Sr4LaFe4CrO15 [Cm] was studied in r²SCAN+U, where its number of 3d electrons per chromium atom in filled states equals 3.9, its mean energy of the filled chromium 3d states measured from the valence band edge equals -3.96 eV, its number of 2p electrons per oxygen atom in filled states equals 5.1 and its mean energy of the filled oxygen 2p states measured from the valence band edge equals -2.63 eV.
CaAg2Zn4 [I4/mmm] was studied in DFT-r2SCAN, where its mean Bader effective charge QB of Ca equals 1.36 e, its mean Bader effective charge QB of Ag equals -0.37 e and its mean Bader effective charge QB of Zn equals -0.15 e.
YPaGe2O8 [I-4m2] was studied in DFT-r2SCAN, where its modulus of elasticity in shear equals 67.3 GPa, its elastic modulus (E) equals 179 GPa, its Poisson coefficient equals 0.33, its density equals 6.23 g/cm³, its K equals 175 GPa and its universal anisotropy equals 1.7.
Within DFT-r2SCAN, Zr2CrFe3 [P63/mmc] is found to have a maximum ρλ over the transport axes of 33.1 ×10⁻¹⁶ Ω m².
Y6CuAl2 [P42/mnm] was studied in DFT-r2SCAN, where its electric field gradient Vzz at Cu equals 0.71 ×10²¹ V/m², its asymmetry parameter of the electric field gradient at Cu equals 0.94, its magnitude of the Cu quadrupole coupling constant equals 3.80 MHz, its highest zero-field quadrupole resonance frequency of the Cu nuclei equals 2.16 MHz, its electric field gradient Vzz at Al equals -0.61 ×10²¹ V/m² and its asymmetry parameter of the electric field gradient at Al equals 0.04.
Within DFT-r2SCAN, Er3Ni6Ga2 [Im-3m] (remark: metallic, and in good metals electrons carry most of the heat) is found to have an electronic thermal conductivity κe at 300 K estimated using the Wiedemann-Franz law of 8.3 W/mK, a K/G of 1.90, a speed of sound (longitudinal) of 4.50 km s⁻¹, a transverse elastic wave velocity vt of 2.50 km s⁻¹, a Debye velocity of 2.79 km s⁻¹, a Debye temperature (ΘD) of 334 K and a glass limit of κ_lat of 0.86 W/mK.
Within r²SCAN+rVV10, ordered CdTe0.2Se0.8 [P3m1] is found to have a mean Bader effective charge QB of Cd of 0.78 e, a mean Bader effective charge QB of Te of -0.61 e and a mean Bader effective charge QB of Se of -0.82 e.
The 193Ir Mössbauer spectrum of RhIr3 [I4/mmm] was studied in DFT-r2SCAN, where its mean isomer shift δ with respect to metallic iridium equals 0.24 mm/s.
YZrPt2 [P2_1/m] was studied in DFT-r2SCAN, where its minimum Zr–Pt interatomic distance equals 2.73 Å and its minimum Y–Pt interatomic distance equals 2.88 Å.
Within DFT-r2SCAN, BaRh2BiSb [P2_1/m] is found to have a formation energy from the elements of -0.66 eV/atom.
Within DFT-r2SCAN, CaPdAl11 [C2/m] is found to have a bare plasma frequency ωpl of 6.20 eV, an rms electron group velocity at EF of 8.49 ×10⁵ m/s, an electrical resistivity times electron MFP of 11.7 ×10⁻¹⁶ Ω m², a minimum plasma energy ħω_p of 4.92 eV, a largest principal plasma frequency of 7.48 eV and a resistivity–mean free path product along the best axis of 8.39 ×10⁻¹⁶ Ω m².
Fr2AgBiI6 [Fm-3m] was studied in r²SCAN+SOC, where its hole-band spin splitting equals 0.00 meV, its valence-band spin-splitting constant equals 0.00 eV Å, its conduction band spin-splitting energy equals 0.00 meV and its SOC-induced spin-splitting parameter α (conduction band) equals 0.00 eV Å.
Within r²SCAN+U, GaAl2VO6 [R3] is found to have a spacing between the uppermost valence band and the next one of like spin of 0.05 eV.
Within DFT-r2SCAN, TiAg3Au12 [P4/mmm] is found to have a magnitude of ms(Ti) with SOC of 0.92 Bohr magnetons.
Within DFT-HSE06, Cu3AsSe4 [Pmn2_1] is found to have a theoretical energy band gap of 0.15 eV. Measurements on Cu3AsSe4 (I-42m) find a band gap of 0.88 eV (298 K).
TiRuRhIr [Pmmm] was studied in DFT-r2SCAN, where its number of 5d electrons per iridium atom in filled states equals 7.9 and its DOS-weighted average of E − EF over occupied Ir 5d states equals -3.23 eV.